Computed values

When As solute atom at an Mo lattice site, coherent TB on (112), in molybdenum [Im-3m] is calculated with PBEsol on r2SCAN geometries (remark: not checked against measurements), the segregation energy (on the site nearest the fault plane, negative if bound) is -0.150 eV and the segregation energy (on the lowest site near the fault, negative if bound) is -0.332 eV.

We ran PBEsol on r2SCAN geometries on Ga solute atom at an C lattice site, coherent TB on (111), in carbon [Fd-3m] (in the q = -1 charge state) (remark: not checked against measurements) and found that its segregation energy (on the site nearest the fault plane, negative if bound) is -0.346 eV.

When H interstitial at the (0001) I2 stacking fault in elemental ruthenium [P6_3/mmc] is calculated with PBEsol on r2SCAN geometries (remark: not checked against measurements), the segregation energy (on the lowest site in the fault, negative if bound) is -0.182 eV.

When Co/Si-terminated CoSi(100) with one Co atom 3.0 Å below the surface replaced by Zn is calculated with BEEF-vdW on rescaled rev-vdW-DF2 geometries (remark: the same calculation in rev-vdW-DF2 missed its lab check on pure metals), the segregation energy (from the like site 4.3 Å deep, negative if this site is favored) is -0.28 eV.

When Sc on Ir's site at the antiphase boundary on (110) in IrAl [Pm-3m] (with a shift of 1/2[1-11], after sliding sideways from the ideal structure) is calculated with PBEsol on r2SCAN geometries (remark: not checked against measurements), the segregation energy (on the site nearest the fault plane, negative if bound) is -1.101 eV.

We ran PBEsol on rescaled r2SCAN geometries (VASP) on Al_Ga at the (111) intrinsic stacking fault in gallium monoarsenide [F-43m] (in the q = 0 charge state) (remark: not checked against measurements) and found that its segregation energy (on the site nearest the fault plane, negative if bound) is -0.013 eV.

When Ti_Ge at the ESF on the (111) plane in germanium [Fd-3m] (in the q = 0 charge state) is calculated with HSE06 on r2SCAN geometries (VASP) (remark: not checked against measurements), the segregation energy (on the site nearest the fault plane, negative if bound) is -0.062 eV and the segregation energy (on the lowest site near the fault, negative if bound) is -0.100 eV.

When Mg solute atom at an B lattice site, coherent TB on (111), in boron nitride [F-43m] (ortho-twin, in the -1 charge state) is calculated with HSE06 on r2SCAN geometries (remark: not checked against measurements), the segregation energy (on the site nearest the fault plane, negative if bound, from the side of the polar fault on which the guest's energy is lower) is -0.128 eV and the segregation energy (on the lowest site near the fault, negative if bound, from the side of the polar fault on which the guest's energy is lower) is -0.328 eV.

We ran HSE06 on r2SCAN geometries on Ca solute atom at an In lattice site, coherent TB on (111), in indium monoarsenide [F-43m] (ortho-twin, in the -1 charge state) (remark: not checked against measurements) and found that its segregation energy (on the site nearest the fault plane, negative if bound, from the side of the polar fault on which the guest's energy is lower) is -0.041 eV.

We ran r²SCAN on Al on Zn's site at the I2 stacking fault on (0001) in ZnO [P63mc] (charge +1) (remark: not checked against measurements) and found that its segregation energy (on the site nearest the fault plane, negative if bound, from the side of the polar fault on which the guest's energy is lower) is 0.127 eV and its segregation energy (on the lowest site near the fault, negative if bound, from the side of the polar fault on which the guest's energy is lower) is 0.003 eV.

We ran BEEF-vdW on rescaled rev-vdW-DF2 geometries on a single Ta_Si defect 1.5 Å beneath the Si-terminated IrSi(011) surface (indexed with b < a < c) (remark: the same calculation in rev-vdW-DF2 missed its lab check on pure metals; a whole plane shifted sideways, so it may depend on the slab's size; reference state: a whole plane shifted sideways, so it may depend on the slab's size) and found that its segregation energy (from the like site 4.5 Å deep, negative if this site is favored) is 0.03 eV.

When Bi_Si at the ESF on the (111) plane in elemental silicon [Fd-3m] (defect charge 0, associated charge carrier included, high-doping limit) is calculated with PBEsol on rescaled r2SCAN geometries (VASP) (remark: not checked against measurements), the segregation energy (on the site nearest the fault plane, negative if bound) is -0.004 eV and the segregation energy (on the lowest site near the fault, negative if bound) is -0.040 eV.

When As on Si's site at the stacking fault on (110) in WSi2 [I4/mmm] (with a shift of 1/4[1-11]) is calculated with r²SCAN (remark: not checked against measurements), the segregation energy (on the site nearest the fault plane, negative if bound) is 0.266 eV and the segregation energy (on the lowest site near the fault, negative if bound) is 0.042 eV.

When substitutional Mo on the Rh sublattice at an anti-phase boundary on (110) in rhodium aluminide [Pm-3m] (fault vector 1/2[1-11], slid laterally off the ideal configuration) is calculated with RPBE on r2SCAN geometries (remark: not checked against measurements; the reference site may not be converged; the guest's magnetic state differs between sites), the segregation energy (on the site nearest the fault plane, negative if bound) is 0.420 eV and the segregation energy (on the lowest site near the fault, negative if bound) is 0.338 eV.

When V_Ni at the (110) APB in nickel monoaluminide [Pm-3m] (fault vector 1/2[1-11], slid laterally off the ideal configuration) is calculated with RPBE on r2SCAN geometries (remark: not checked against measurements; the reference site may not be converged), the segregation energy (on the site nearest the fault plane, negative if bound) is 0.352 eV and the segregation energy (on the lowest site near the fault, negative if bound) is -0.037 eV.

When Na interstitial at the (0001) I2 stacking fault in gallium mononitride [P6_3mc] (in the q = +1 charge state) is calculated with HSE06 on r2SCAN geometries (remark: not checked against measurements), the segregation energy (on the lowest site in the fault, negative if bound, from the side of the polar fault on which the guest's energy is lower) is 0.940 eV and the segregation energy (on the lowest site near the fault, negative if bound, from the side of the polar fault on which the guest's energy is lower) is 0.001 eV.